DFT results

Cd4Hg4S7Se (P3m1) / GGA-PBEsol / E_f -0.41 eV atom⁻¹
PdPt2Pb2 (R-3m) / MS1 / E_f -0.14 eV atom⁻¹
Mg3Y6Al2In (Immm) / r²SCAN / E_f -0.37 eV atom⁻¹
WV3C4 (P-6m2) / HSE (remark: doubtful: it includes the strain energy of another functional's geometry) / E_f -0.13 eV atom⁻¹
SrPt2Cd3 (P6/mmm) / SevenNet-l3i5 (machine-learned potential) / E_f -0.48 eV atom⁻¹
Nb2VAu9 (P-3m1) / r2SCAN+D3(BJ)-ATM / E_f 0.13 eV atom⁻¹
Na2AcYS4 (P2/m) / rVV10 (remark: doubtful: it includes the strain energy of another functional's geometry) / E_f -1.96 eV atom⁻¹
CdZn4S4Se (R3m) / SCAN (remark: doubtful: it includes the strain energy of another functional's geometry) / E_f -0.85 eV atom⁻¹
W2IrNiCu2Al2 (P-4m2) / r2SCAN+rVV10 (remark: doubtful: it includes the strain energy of another functional's geometry) / E_f -0.01 eV atom⁻¹
InGa4BSb6 (P3m1) / r2SCAN+D3(BJ) / E_f -0.01 eV atom⁻¹
chalcopyrite silver aluminium selenide (I-42d) / PBEsol+D3(BJ) / E_f -0.49 eV atom⁻¹
Mg6IrPd2 (P-3m1) / r²SCAN / E_f -0.41 eV atom⁻¹
Sb3Al2AsN2P2 (Cm) / SG4 / E_f 0.02 eV atom⁻¹
ZrHfZn (I4mm) / N12 / E_f -0.15 eV atom⁻¹
Na2HgSnSeS3 (P1) / r²SCAN / E_f -0.80 eV atom⁻¹
BaScF5 (P4/mmm) / GGA-PBEsol / E_f -3.87 eV atom⁻¹